First-principles data

- orthorhombic ordered Zn0.5Cd0.5S0.5Se0.25Te0.25 in Ama2: DFT-PBEsol onset of strong absorption (10 per μm) 2.490 eV, reflectance at 589 nm 26.20 %, refractive index at 589 nm 3.072, extinction coefficient at 589 nm 0.259, refractive index at 193 nm 1.964, extinction coefficient at 193 nm 2.029
- monoclinic VNi2Se6 in C2/m, fixed VNi2Te6 cell: r2SCAN+rVV10 calculated band gap 0.00 eV